Simulation summary

We ran PBE0-D3(BJ)/SMD//B3LYP-D4 on HF2⁻-induced rupture of the Ge–Ge bond in the model germanium cluster GeH(GeH3)2-GeH3 in water with NH4⁺ present (3 further explicit waters, etchant at 1 mol/L, its parts already together, direct path with no adduct) (remark: this method missed its lab check; the vibrations don't confirm a saddle) and found that its relative free energy of the second transition structure (H transfer) at 25 °C, with the sum of the isolated reactants set to zero is 161.2 kJ/mol.
We ran rev-vdW-DF2 on Rh(CH2CHCH2)(CO)* → Rh(CO)* + CH2CHCH2* on Rh(100) (remark: this method puts whole depositions too far uphill) and found that its reaction energy relative to isolated adsorbed species, without coadsorbate interactions is 0.01 eV.
When a pair of substitutional manganese (replacing cobalt) and interstitial oxygen atoms in cobalt [Fm-3m] (108-site supercell, 3.09 Å apart, sharing 3 host neighbours, O beside 6 Co, parallel moments) is calculated with r²SCAN (remark: not checked against measurements; r2SCAN overstates cobalt's moment), the Eb (positive if bound) is 0.008 eV.
When Ni(111) (FM state) with Ag on one Ni site 4.0 Å deep is calculated with RPBE on rescaled rev-vdW-DF2 geometries (remark: the same calculation in rev-vdW-DF2 missed its lab check on pure metals), the reaction energy for substituting Ag for Ni, consuming solid Ag and forming ferromagnetic solid Ni is 1.17 eV.